DFT results

Compound	Symmetry	System	expt.	Functional	Remark	Result
alpha-AgVO3	C2/c	-	-	DD-RSH-CAM with spin-orbit coupling	-	offset of the lowest direct gap above the band gap calculated with DD-RSH-CAM 0.20 eV
K4MgF6	R-3c	-	-	TDDFT on the F centre (PBE0, in an embedded cluster)	-	mean F-center absorption energy (TDDFT) 3.49 eV; position of the lowest-energy component of the F-center band from time-dependent DFT 3.27 eV; splitting of the F-center band components at the TD-DFT level 0.50 eV
monoclinic TaNi3	-	-	-	r2SCAN meta-GGA	-	formation energy from the elements -0.34 eV atom⁻¹
(010) BiBO3 surface	P2_1/c	against: water	-	band alignment (HSE06, as a correction to r2SCAN+rVV10)	about 1.0 eV more on a face of like energy	energy difference EC − E(H⁺/H₂) at pH 7 (HSE06, vacuum scale) 2.01 eV
MgSiAsP	I212121	carriers: electrons	-	HSE06 hybrid DFT	-	HSE06 minimum same-k energy spacing from the lowest conduction band to the next near the conduction band minimum (up to 5 eV) 1.08 eV
FeO	C2/c	-	FeO (Fm-3m): density 5.8 g/cm³ (293 K)	r2SCAN+U+rVV10	-	ρ 5.86 g cm⁻³; E_hull (compound itself excluded from the hull) 2 meV atom⁻¹
CsNdTe2	R-3m	-	-	r2SCAN meta-GGA	-	ε_elec from r2SCAN 5.96
MnTiO3-I	-	-	density 4.54 g/cm³ (pyrophanite)	r2SCAN+U+rVV10	-	ρ 4.63 g cm⁻³; E_hull (compound itself excluded from the hull) -41 meV atom⁻¹
InGa2P3	Cc	-	-	r2SCAN meta-GGA	-	average volume per atom 21.9 Å3/atom
Co2Ni6Cu3	R-3m	-	-	r2SCAN, from the Fermi surface	-	⟨ωp⟩ 6.42 eV
(110) HfNb4Sb4 surface	I4/m	-	-	r2SCAN meta-GGA	-	surface energy 0.84 J/m^2
BaSb2O6	P-31m	-	-	G₀W₀@r2SCAN	-	computed Eg^QP (G₀W₀) 5.65 eV